Compound	Case	Theory	Result
the product complex of the gas-phase abstraction Al(CH3CH(CH3)O)(CH3)2 + CF3 → Al(CH3CH(CH2)O)(CH3)2 + CHF3	doublet	ωB97X-D3(BJ)	S_rel (298 K, 1 bar, separated reactants as zero) -157.6 J/(mol K); Al–F bond length (additional bond between the reactants) 2.35 angstrom; MBO(Al–F) for the additional bond between reactants 1 and 2 0.13; Hirshfeld fragment charge (first reactant) -0.05 e; spin density summed over the first reactant's atoms 0.99
an intermediate of the gas-phase ligand exchange ScCp2Cl + AlCl3 → ScCpCl2 + AlCpCl2	singlet, with both the old and the new bonds	ωB97X-D3(BJ)	S_rel (298 K, 1 bar, separated reactants as zero) -180.6 J/(mol K); Hirshfeld fragment charge (first reactant) 0.15 e
reactant complex for gas-phase oxidative addition of NH₃ to Mo(CH₂CHCHCH₂)₂ to give MoH(CH₂CHCHCH₂)₂(NH₂)	in the S = 1 spin state	ωB97X-D3(BJ)	S_rel (298 K, 1 bar, separated reactants as zero) -137.2 J/(mol K); Hirshfeld fragment charge (first reactant) -0.24 e; spin density summed over the first reactant's atoms 1.95
reactant complex of the gas-phase reaction Hf(MeCp)2(CH3)2 + Si(OH)2(OSiH3)2 → Hf(OSi(OH)(OSiH3)2)(MeCp)2(CH3) + CH4	singlet; second reactant: a molecular model of a geminal silanol; surface modeled: silica	ωB97X-D3(BJ)	S_rel (298 K, 1 bar, separated reactants as zero) -194.2 J/(mol K); Hirshfeld fragment charge (first reactant) 0.06 e
reactant complex for gas-phase oxidative addition of CH₃CH₂I to RuH₂(PF₃)₃ to give RuH₂(C₂H₅)I(PF₃)₃	singlet state	ωB97X-D3(BJ)	S_rel (298 K, 1 bar, separated reactants as zero) -182.9 J/(mol K); Hirshfeld fragment charge (first reactant) -0.22 e
reactant complex (RC) of Ir(Me-amd)(CO)₂ + HI → IrH(Me-amd)I(CO)₂, a gas-phase oxidative addition	singlet; Me-amd: N,N'-dimethylacetamidinate	ωB97X-D3(BJ)	S_rel (298 K, 1 bar, separated reactants as zero) -152.0 J/(mol K); Hirshfeld fragment charge (first reactant) 0.19 e
reactant-side complex (gas-phase ligand exchange, BBr(CH₂CH₃)₂ + Zn(C₂H₅)₂ → B(CH₂CH₃)₃ + Zn(C₂H₅)Br)	singlet state	ωB97X-D3(BJ)	S_rel (298 K, 1 bar, separated reactants as zero) -183.3 J/(mol K); Hirshfeld fragment charge (first reactant) 0.09 e
product complex for the gas-phase ligand-exchange reaction TaH₂(CH₃O)₃ + SiH₄ → TaH₃(CH₃O)₂ + SiH₃OCH₃	singlet state	ωB97X-D3(BJ)	S_rel (298 K, 1 bar, separated reactants as zero) -146.2 J/(mol K); Hirshfeld fragment charge (first reactant) -0.03 e
reactant complex of the gas-phase ligand exchange Cu(acac)2 + Al(CH3)3 → Cu(acac)(CH3) + Al(acac)(CH3)2	doublet; acac: acetylacetonate	ωB97X-D3(BJ)	S_rel (298 K, 1 bar, separated reactants as zero) -180.1 J/(mol K); Hirshfeld fragment charge (first reactant) 0.34 e; spin density summed over the first reactant's atoms 1.00
reactant-side complex (gas-phase ligand exchange, Hf(CH₃)₃Cl + Al(CH₃)₃ → Hf(CH₃)₄ + Al(CH₃)₂Cl)	singlet state	ωB97X-D3(BJ)	S_rel (298 K, 1 bar, separated reactants as zero) -211.2 J/(mol K); Hf–Al bond length (additional bond between the reactants) 2.67 angstrom; MBO(Hf–Al) for the additional bond between reactants 1 and 2 0.29; Hf–C bond length (additional bond between the reactants) 2.62 angstrom; MBO(Hf–C) for the additional bond between reactants 1 and 2 0.36; C–Al bond length (additional bond between the reactants) 2.04 angstrom
reactant complex (RC) of Rh(Me-amd)(CO) + HF → RhH(Me-amd)F(CO), a gas-phase oxidative addition	singlet; Me-amd: N,N'-dimethylacetamidinate	ωB97X-D3(BJ)	S_rel (298 K, 1 bar, separated reactants as zero) -132.3 J/(mol K); Hirshfeld fragment charge (first reactant) 0.16 e
pre-reactive complex for the protonolysis reaction PtF₆ + CH₃CH₂OH → Pt(CH₃CH₂O)F₅ + HF in the gas phase	in the S = 1 spin state	ωB97X-D3(BJ)	S_rel (298 K, 1 bar, separated reactants as zero) -134.2 J/(mol K); Hirshfeld fragment charge (first reactant) -0.48 e; spin density summed over the first reactant's atoms 1.01
product complex of the gas-phase protolysis Rh(CH2CHCHCH2)Cp + HBr → Rh(CH2CHCHCH2)Br + CpH	singlet state	ωB97X-D3(BJ)	S_rel (298 K, 1 bar, separated reactants as zero) -157.0 J/(mol K); Hirshfeld fragment charge (first reactant) 0.33 e
the product complex of the gas-phase ligand exchange NbCl5 + In(CH3)3 → Nb(CH3)Cl4 + In(CH3)2Cl	singlet	ωB97X-D3(BJ)	S_rel (298 K, 1 bar, separated reactants as zero) -185.2 J/(mol K); Cl–In bond length (additional bond between the reactants) 2.57 angstrom; MBO(Cl–In) for the additional bond between reactants 1 and 2 0.41; Hirshfeld fragment charge (first reactant) -0.11 e
the reactant complex of the gas-phase protolysis Mo(NH2)Cl3 + NH3 → Mo(NH2)2Cl2 + HCl	triplet	ωB97X-D3(BJ)	S_rel (298 K, 1 bar, separated reactants as zero) -153.7 J/(mol K); Hirshfeld fragment charge (first reactant) -0.25 e; spin density summed over the first reactant's atoms 1.96
reactant complex of the gas-phase abstraction MoO2(acac)2 + CH3 → MoO2(CH3C(O)CHC(CH2)O)(acac) + CH4	doublet; acac: acetylacetonate	ωB97X-D3(BJ)	S_rel (298 K, 1 bar, separated reactants as zero) -99.2 J/(mol K); Hirshfeld fragment charge (first reactant) 0.00 e; spin density summed over the first reactant's atoms 0.03
an intermediate of the gas-phase ligand exchange TiF4 + TiCl4 → TiClF3 + TiCl3F	singlet, with both the old and the new bonds	ωB97X-D3(BJ)	S_rel (298 K, 1 bar, separated reactants as zero) -142.8 J/(mol K); Hirshfeld fragment charge (first reactant) -0.08 e
pre-reactive complex for the protonolysis reaction MoO₂Br₂ + CH₃CH₂OH → MoO₂(CH₃CH₂O)Br + HBr in the gas phase	singlet state	ωB97X-D3(BJ)	S_rel (298 K, 1 bar, separated reactants as zero) -160.7 J/(mol K); Hirshfeld fragment charge (first reactant) -0.15 e